Task: estimate the harmonic transition-state theory on optB88-vdW//rev-vdW-DF2 result for the splitting of CH3C(CH)CH* into CH3CCH* and CH* on the Mo3Si(110) surface with silicon as the outermost layer (remark: the same calculation in rev-vdW-DF2 missed its lab check on barriers).
Answer: lg(k_fwd/s⁻¹) at 200 °C 1.0, lg(k_fwd/s⁻¹) at 300 °C 3.0, lg(k_fwd/s⁻¹) at 400 °C 4.4 and base-10 logarithm of the per-site reverse rate constant in s⁻¹ at 300 °C and unit coverages 9.0